Simulation summary

| Compound | Space group | System | experiment | Theory | Result |
|---|---|---|---|---|---|
| AlSb | F-43m | - | a = 6.14 Å (300 K) | HSE06 | a-axis lattice constant 6.170 Å |
| Mo3 Se7 Te1 V1 | #8 | point defect I_Se (site 3 of 5), 1 out of 28 | - | r²SCAN+D3(BJ) | a-axis lattice constant 11.62 Å; b-axis length 6.710 Å; unit-cell edge length c 6.756 Å; average bond length at the dopant site (3 nearest neighbors) 2.718 Å; relative change in mean atomic volume 1.275 % |
| Ca3 In1 O1 | #221 | point defect Hf_Ca, 1 out of 21 | - | r2SCAN | a-axis lattice constant 4.840 Å; average bond length at the dopant site (2 nearest neighbors) 2.109 Å; relative change in mean atomic volume -1.242 % |
| Cd1 Mg2 O8 Zn5 | #160 | - | - | HSE06 | a-axis lattice constant 3.262 Å; unit-cell edge length c 64.59 Å |